First-principles data

Formula & System & Method & Remark & Shortest bond length Si-O [Å] & Longest bond length Si-O [Å] & Bond length Si-N (to the adsorbate) [Å] \\
\hline
a-SiO2 with F coverage of 4.1 nm⁻² & surface Si atom (bonded to 3 O, and to N of the adsorbate; 1.4 Å below the adsorbate-free surface's top heavy atom) beside reacted Mo(NMe2)4 (inserted into a surface Si-O bond), coverage 0.69 per nm² & r2SCAN+rVV10 & one small patch, and a learned potential made the glass; the surface is metastable, as it has a lower form; other products may be lower & 1.61 & 1.66 & 1.74 \\